MoNCl3* dissociation to MoCl3* and N* on β-Mo2N(001) (Mo/N termination)
functional: harmonic transition-state theory on RPBE//rev-vdW-DF2
remark: a lower path, on which other bonds change too, may exist; a much lower path may exist
decadic logarithm of the forward rate coefficient in s⁻¹ at 200 °C: -8.1
decadic logarithm of the forward rate coefficient in s⁻¹ at 300 °C: -4.3
decadic logarithm of the forward rate coefficient in s⁻¹ at 400 °C: -1.7
log10 k_b (s⁻¹ per site, unit coverages) at 300 °C: -0.2